Computed values

Formula  Space group  System  Method  Result  experiment
A15 V3Ge  -  +0.5% strain applied along the [110] axis  r2SCAN  density 7.040 g cm⁻³; avg. NN distance rNN 2.434 angstrom; minimum first-shell distance around Ge 2.646 angstrom; longest Ge–X distance (X = first-shell neighbor) 2.651 angstrom; strain averaged over the two transverse directions -0.202 %  -
Ba2Sr2SnS5  P1  P1 order with 44% unlike pairs  PBEsol  density 4.268 g cm⁻³; avg. NN distance rNN 2.911 angstrom; a 7.453 angstrom; b 7.459 angstrom; lattice parameter c 11.42 angstrom  -
Mg2Sc6O  Fm-3m  -4.5% biaxial strain in the (110) plane  r2SCAN  density 3.153 g cm⁻³; avg. NN distance rNN 2.389 angstrom; minimum first-shell distance around Mg 3.071 angstrom; longest Mg–X distance (X = first-shell neighbor) 3.300 angstrom; ε⊥ (normal to the (110) plane) 2.604 %  -
monoclinic Ca5CrSe6  C2/m  -  HSE06  density 3.996 g cm⁻³; avg. NN distance rNN 2.842 angstrom; a 7.139 angstrom; b 12.50 angstrom; lattice parameter c 7.137 angstrom; β (conventional cell) 108.6 °  -
tetragonal GeTe2  I-42d  -  PBEsol  density 5.696 g cm⁻³; avg. NN distance rNN 2.612 angstrom; a 5.849 angstrom; lattice parameter c 11.17 angstrom; Te-site bond length averaged over the 2 nearest neighbours 2.612 angstrom  -
tetragonal HfCo2Ga  P4/mmm  -  PBEsol  density 11.56 g cm⁻³; avg. NN distance rNN 2.585 angstrom  -
hexagonal HgO  P63mc  -  r2SCAN  density 10.21 g cm⁻³; a 3.799 angstrom; Hg-site bond length averaged over the 4 nearest neighbours 2.276 angstrom  HgO (red, orthorhombic, Pnma): density 11.1 g/cm³ (298 K)
cubic CoPSe  P213  -  r2SCAN  density 6.457 g cm⁻³; avg. NN distance rNN 2.279 angstrom; a 5.580 angstrom; Se-site bond length averaged over the 4 nearest neighbours 2.362 angstrom  CoPSe (pyrite-type derivative, Pa-3): density 6.29 g/cm³ (298 K, high-pressure modification, X-ray density)
triclinic C3H5NO2  P-1  -  r2SCAN+D3(BJ)  density 1.605 g cm⁻³; avg. NN distance rNN 1.126 angstrom; a 5.106 angstrom; b 5.525 angstrom; lattice parameter c 7.014 angstrom; O-site bond distance averaged over the first neighbor shell 1.344 angstrom  -
tetragonal DyNb2Al4  I4/mmm  -  PBEsol  density 5.965 g cm⁻³; avg. NN distance rNN 2.721 angstrom; a 6.873 angstrom; lattice parameter c 5.378 angstrom; Dy-site bond length averaged over the 20 nearest neighbours 3.385 angstrom  -
orthorhombic BaIn4O7  Pmmn  -  r2SCAN  density 6.112 g cm⁻³; avg. NN distance rNN 2.141 angstrom; a 3.874 angstrom; b 15.17 angstrom; lattice parameter c 6.550 angstrom; In-site bond length averaged over the 4 nearest neighbours 2.121 angstrom  -
tetragonal Cd4Sb2Se  I4/mmm  -  r2SCAN  density 6.195 g cm⁻³; avg. NN distance rNN 2.688 angstrom; a 5.411 angstrom; lattice parameter c 14.14 angstrom; Se-site bond length averaged over the 6 nearest neighbours 2.692 angstrom  -
tetragonal Y2ScInSb4  I-4m2  -  r2SCAN  density 5.899 g cm⁻³; avg. NN distance rNN 3.045 angstrom; a 6.114 angstrom; lattice parameter c 12.42 angstrom; Sb-site bond length averaged over the 6 nearest neighbours 3.073 angstrom  -
FeIr3Ni2  Cmmm  -  r2SCAN  density 16.34 g cm⁻³; avg. NN distance rNN 2.584 angstrom; a 3.795 angstrom; b 11.30 angstrom; lattice parameter c 3.553 angstrom; Ir-site bond length averaged over the 12 nearest neighbours 2.621 angstrom  -
rhombohedral Ge4S2SeTe  R3m  -  r2SCAN  density 4.977 g cm⁻³; avg. NN distance rNN 2.618 angstrom; a 3.911 angstrom; lattice parameter c 42.40 angstrom; Ge-site bond length averaged over the 6 nearest neighbours 2.891 angstrom  -
rhombohedral InGa4P3Bi2  R3m  -  r2SCAN  density 5.827 g cm⁻³; avg. NN distance rNN 2.490 angstrom; a 4.167 angstrom; lattice parameter c 51.42 angstrom; P-site bond length averaged over the 4 nearest neighbours 2.495 angstrom  -